crystal	space group	case	method	remark	result
CaCo2Si2N	No. 139	-	MACE-MPA-0 (machine-learned potential)	-	atomic volume 13 Å³ per atom
Cs2Na2TiTe4	C222	-	HSE06 hybrid DFT	doubtful: it includes the strain energy of another functional's geometry	E_f -1.1 eV per atom
Co4Ni6CuAg	I4/mmm	-	DFT (PBEsol)	-	bulk modulus K 211 GPa
MnCuSe2	P-4m2	-	SCAN+rVV10	-	atomic volume 21 Å³ per atom
Sc3HF2Br3I3	No. 8	-	r²SCAN+D3(BJ)	-	atomic volume 23 Å³ per atom
stannite copper cadmium tin sulfide	No. 121	uniaxial strain ε = +2.4% along [001]	PET-OMAD-S (machine-learned potential)	-	ΔE vs. the undeformed cell 1.488 meV per atom; σ_uniaxial (tensile > 0) 0.976 GPa
GaAl2BSb4	No. 6	-	HSE06 hybrid DFT	-	calculated band-gap energy 0.8 eV
ZrTiS4	P2/m	-	HSE06+D3(BJ)	-	calculated smallest direct gap 1.007 eV
TiNb2N	P4/nmm	-	HSE06 hybrid DFT	-	atomic volume 14 Å³ per atom
Hf2Co intermetallic	No. 140	-	TPSS	doubtful: it includes the strain energy of another functional's geometry	E_f -0.3 eV per atom
VSe	P63/mmc	+1% uniaxial strain along [0001]	r2SCAN meta-GGA	not the ground state	strain averaged over the two transverse directions -0.266 %
Y3Au2In intermetallic	No. 123	(100) biaxial strain, ε∥ = +2%, ε⊥ = 0	PET-OMat-S (machine-learned potential)	-	ΔE vs. the undeformed cell 9.078 meV per atom; mean in-plane stress (negative in compression) 2.847 GPa